DFT results

We ran transition-state theory on r2SCAN+rVV10 on the reaction H2 → H* + H* (on the surface's metal atoms) on bare cubic TaN(100), distorted (1.54 nm² supercell, gas pressure 10 Pa) (remark: this method missed its lab check on barriers; a structure isn't fully relaxed; assumes that the H is carried off; the ideal slab's distortion is peculiar to this cell) and found that its base-10 logarithm of the per-site net rate in s⁻¹ at 150 °C, assuming no competing reactions is 1.4, its base-10 logarithm of the per-site net rate in s⁻¹ at 250 °C, assuming no competing reactions is 1.7, its base-10 logarithm of the per-site net rate in s⁻¹ at 350 °C, assuming no competing reactions is 1.9 and its base-10 logarithm of the per-site net rate in s⁻¹ at 450 °C, assuming no competing reactions is 2.0. We ran r2SCAN meta-GGA on an O atom (bonded to 2 Ga and 1 Zn; 3.34 Å from the defect) at interstitial H (charge +1; as a hydroxyl; nearest metals In at 2.4 Å, In at 2.6 Å, Ga at 2.9 Å, Ga at 3.0 Å and Zn at 3.2 Å) in low-density amorphous InGaZnO4 (5.24 g/cm³) (remark: not checked against measurements; a learned potential made the glass; without the cell's charged background, about 0.2 eV higher per unit of positive charge; with the core hole its sign may differ) and found that its initial-state O 1s core-level binding energy shift relative to the O average in the defect-free film is 0.04 eV and its O 1s binding energy shift in the initial-state approximation, relative to the same atom without the defect is 0.46 eV.